Computed values

HSE06 + Boltzmann transport with a constant mean free path predicts that LuAlB4 in Cmmm (r2SCAN structure, axes c < a < b) (remark: the same calculation in r2SCAN missed its lab check; so anisotropic that a polycrystal's value can lie far from the mean) has a normal Hall coefficient at 295 K (low field along a, negative for n-type conduction) of -5.50 ×10⁻¹⁰ m³/C, an ordinary R_H at 295 K (H ∥ b, low-field limit, negative if electron-like) of 3.44 ×10⁻¹⁰ m³/C, an ordinary weak-field Hall coefficient at 295 K with the field along the c axis (negative for electron-like carriers) of -3.49 ×10⁻¹⁰ m³/C and a low-field ordinary Hall constant at 295 K, averaged over field directions (positive if hole-like) of -1.85 ×10⁻¹⁰ m³/C.
r2SCAN+rVV10 gives the reaction Si-N + H2 → Si-H + H-N of one molecule with one Si-N bond in Si₂₈B₂₄N₅₄C₈H₁₀ model of amorphous SiBCN with 8 at.% hydrogen (at one 1.9 Å bond picked for a low product, with the attacked Si bonded to 3 N and 1 C, and the leaving N to 1 B and 2 Si at angles of 103° and 154° to the bond) (remark: the glass is a bond-switching model; other bonds change too; this glass's gap and easiest reactions may be those of defects) a zero-point contribution to the precursor-state energy (referenced to the gas-phase molecule and pristine glass) of 0.20 eV and a ZPVE contribution to the reaction energy ΔE_r (w.r.t. the gas-phase reactant and guest-free glass) of 0.33 eV.
DFT (r2SCAN) gives a Ga atom (neighbours O at 1.80, 1.81 and 1.88 Å; H at 1.61 Å; nearest metal Ga at 3.01 Å; 1.61 Å from the defect) at an O vacancy holding one H (charge +1; as H on metal; the missing O was bonded to 2 In and 1 Ga; nearest metals Ga at 1.8 Å, In at 2.0 Å, In at 2.4 Å, Zn at 3.2 Å and Zn at 3.3 Å) in InGaZnO₄ (amorphous, quench rate = 3 K/ps) (remark: such values missed their lab check; a learned potential made the glass) a NQCC C_Q for Ga-71 of -16.3 MHz and a η (EFG) of 0.47.
DFT (r2SCAN) gives an O atom (bonded to 1 In and 2 Ga; to 2 In and 2 Ga without the defect; 3.04 Å from the defect) at an O vacancy (charge 0; the missing O was bonded to 1 In, 1 Ga and 2 Zn; nearest metals Zn at 1.6 Å, Ga at 1.8 Å, Zn at 1.8 Å, In at 2.9 Å and Zn at 3.4 Å) in non-crystalline In–Ga–Zn oxide with [In]:[Ga]:[Zn] = 2:1:2 (remark: such values missed their lab check; a learned potential made the glass) a ¹⁷O NMR quadrupolar coupling parameter C_Q of 4.55 MHz and a η (EFG) of 0.34.
ωB97X-D3(BJ) predicts that gaseous FeBr2(CO)4⁺ (doublet, cation of: dibromotetracarbonyliron) has an iron–bromine distance (centre to ligand) of 2.405 angstrom, a shortest center-to-ligand Fe-C distance of 1.862 angstrom, a longest Fe–C distance from the central atom to a ligand of 1.905 angstrom, a θ_Br-Fe-Br of 70 degrees, a smallest ∠(Br–Fe–C) of 87 degrees and a ∠(Br–Fe–C)_max of 167 degrees.
DFT (PBEsol) gives wurtzite AlN with 16.7% B on the cation sublattice ((0001) monodomain film, in-plane biaxial strain 0%, a single quasi-random Al₄₀B₈N₄₈ configuration) (remark: not checked against measurements) an e33 of 1.37 C/m², an e31 of -0.55 C/m², an e15 of -0.22 C/m² and an e31,f of -0.97 C/m².
TASK on r2SCAN geometries predicts that GaAs (F-43m) with Si on 6.25% of the As sites (1.4×10²¹ cm⁻³) (periodic array of neutral dopants, at the undoped r2SCAN lattice, no spin-orbit coupling) (remark: not checked against measurements) has a carrier group velocity at the Fermi surface divided by that of the pristine host band, corrected for the array's zone folding of 1.02, a Bloch character of the unfolded band at the Fermi energy of 83 %, a relative Si weight in the band's Fermi-surface states of 7.9 % and a host band weight on the substitution site before doping (at the Fermi surface) of 4.5 %.
ωB97M-V//ωB97X-D3(BJ) predicts that gaseous TaCl2(OEt) (name: dichloro(ethoxo)tantalum) (remark: spin-contaminated) has an electronic energy difference (triplet minus singlet) of 0.17 eV.
HSE06 on r2SCAN geometries gives a Zn atom (neighbours O at 1.91, 1.91, 1.95 and 2.48 Å; nearest metal Ga at 3.02 Å; 4.51 Å from the defect) at an O vacancy (charge +1; the missing O was bonded to 3 Ga; nearest metals Ga at 1.7 Å, Ga at 1.8 Å, Ga at 2.3 Å, Ga at 3.4 Å and Ga at 3.4 Å) in non-crystalline Ga-Zn oxide of metal composition Ga:Zn = 5:1 (remark: not checked against measurements; a learned potential made the glass; the isotropic part lacks core polarization; this form is never the stable one in HSE06) a ⁶⁷Zn Fermi contact coupling constant of 10.8 MHz, a smallest-magnitude principal value of the ⁶⁷Zn hyperfine tensor of 9.7 MHz, an intermediate-magnitude ⁶⁷Zn A-tensor principal component of 10.6 MHz and a principal value of A(⁶⁷Zn) with the largest magnitude of 12.0 MHz.
HISS gives S on Si's site in 4H-SiC in P63mc (on the quasi-cubic site of Si, net spin 1 μB at charge +1 and 0 μB at charge 0) (remark: the same atoms are lower as another defect; this method missed its lab check) an E(0/+) - E_VBM of 2.56 eV and an E_CBM - E(0/+) of 1.12 eV. In experiments on SiC (4H, P63mc), the defect level below the conduction band is 410 meV (for S, donor, cubic site (assignment uncertain), Hall effect) and the defect level below the conduction band is 275 meV (for S, donor, shallower level, assigned to hexagonal site, Hall effect).
optB88-vdW//rev-vdW-DF2 gives the reaction cyclo[C(CH3)CH2CH2CH2CH]* → cyclo[C(CH3)CH2CH2CHCH]* + H* on Ir(211) (remark: not checked against measurements) a reaction energy for separately adsorbed reactants and products of -0.60 eV.
DFT (PBEsol) gives an C atom in an interstitial site of the asymmetric 86° (8 9̄ 1 5)/(4 3̄ 1̄ 1̄5) GB in hcp Ru (number 1 of 84 candidate sites, most stable first, ranked by a machine-learned force field, solute areal density 0.97 nm⁻²) (remark: not checked against measurements) a segregation energy vs. lowest-energy bulk site in Ru (E_seg < 0: bound) of -1.70 eV.
r2SCAN+rVV10 predicts that β-Si3N4(0001) with 6.0 F and 6.0 NH per nm², after adsorbing 5.3 HF per nm² (1.50 nm² cell) (remark: a rebuilt layer, which a real surface needn't reach; from a provisional projection) has a pre-modification mean ICOHP of the back bonds to Si that survive, at surface N that becomes bonded to 1 added H of -8.19 eV and a bond-averaged ICOHP for intact back bonds from surface N with 1 added H to neighboring Si, after modification of -8.76 eV.
RPBE//rev-vdW-DF2 gives the reaction Mo(CH2CHCHCH2)3(g) + 16/3 O3(g) → Mo(s) + CH2CHCHCH2(g) + 8 CO2(g) + 6 H2(g) (remark: this method missed its lab check, putting depositions too far uphill) a ΔE_el for the reaction of -40.33 eV, a reaction Gibbs energy at 200 °C with all gaseous species at partial pressures of 1 bar of -46.67 eV, a reaction Gibbs energy at 300 °C with all gaseous species at partial pressures of 1 bar of -47.82 eV and a reaction Gibbs energy at 400 °C with all gaseous species at partial pressures of 1 bar of -48.97 eV.
B2GP-PLYP-D3(BJ)//ωB97X-D3(BJ) gives gaseous Al(tBu)2 (name: bis(tert-butyl)aluminium) an IP_ad of 5.80 eV.
r2SCAN+rVV10 with HSE06 band edges predicts that a cadmium substitutional on tungsten (Cd_W) in 2H-tungsten(IV) sulfide (remark: such peaks were too low in GaN) has an emission maximum assuming radiative hole capture by a center of charge -2 of 1.05 eV.
HSE06 on r2SCAN+rVV10 geometries gives a free-standing (111) film of 3 cation layers cut from polar orthorhombic (Pca21) ZrO2 (polar axis c, with 1 × (OH⁻ added on the positive face and H⁺ added on the negative face) per 46 Å² cell) (remark: this method missed its lab check; sensitive to the arrangement of H; the k-mesh can miss a band edge) an ionisation energy I from bulk E_v at the surface with positive bound charge of 7.63 eV and a bulk-referenced ionization potential of the negatively polarized surface of 7.26 eV.
r2SCAN+rVV10//rev-vdW-DF2 predicts that CH2OH adsorbed on Rh(111) precovered with 9.9 CO per nm² (1.01 nm² cell) (remark: the same calculation in rev-vdW-DF2 missed its lab check on clean surfaces; the slab's lower magnetic state isn't used) has a formation energy relative to CH₄(g), H₂O(g) and H₂(g) of 1.28 eV and a ΔΔE_ads vs. clean surface (positive = weaker binding) of 0.40 eV.
ωB97M-V//ωB97X-D3(BJ) predicts that the gas-phase ion-pair formation e⁻ + Ga(allyl)Me → Ga(allyl)⁺ + CH3⁻ + e⁻ (remark: not checked against measurements) has an E_th (thermochemical, 0 K) of 8.35 eV.
DFT (r2SCAN) predicts that B at a vacancy trap on the Si sublattice of titanium disilicide (TiSi₂) in Fddd (remark: not checked against measurements) has a log₁₀(N_vac/N_host) for a trapped B fraction of 0.5 at T = 100 °C of -18.2, a log₁₀(N_vac/N_host) for a trapped B fraction of 0.5 at T = 400 °C of -10.4 and a log₁₀(N_vac/N_host) for a trapped B fraction of 0.5 at T = 800 °C of -6.8.
ωB97M-V//ωB97X-D3(BJ) gives gaseous MoCl4(OtBu) (name: (tert-butoxo)tetrachloromolybdenum) (remark: not checked against measurements; spin-contaminated) a vertical electron affinity of 2.65 eV.
r2SCAN+rVV10 predicts that adsorbed H atom on the bare (110) surface of InAs (coverage of 0.64 × 10¹⁴ cm⁻²) has a distortion energy of the surface on adsorption of 1.29 eV, an E_int between the deformed adsorbate and surface of -3.10 eV, a nonlocal dispersion contribution to the adsorption energy of -0.02 eV, an adsorption ΔZPE of 0.20 eV and a highest-frequency harmonic mode of the adsorbate of 2156 cm^-1.
ωB97X-D3(BJ) gives gaseous Si(SiH3)Cl3⁻ (doublet, anion of: trichloro(silyl)silane) a central Si partial charge (Hirshfeld) of 0.07 e, a Hirshfeld charge on SiH3 of -0.17 e, a minimum Hirshfeld charge on a single Cl atom of -0.33 e, a maximum Hirshfeld atomic charge q_max(Cl) of -0.22 e, a Hirshfeld spin population on the central Si atom of 0.55 and a silyl Hirshfeld spin population of 0.06.
r2SCAN+rVV10 predicts that a 6-atom rhodium nucleus on the clean RuAl(110) surface (non-reacted adsorption configuration) (remark: this method missed its lab check; a larger cell may hold a lower, longer shape; the slab's magnetism may be an artefact) has an energy of the heaped or upright form less the flat-lying form of 1.23 eV.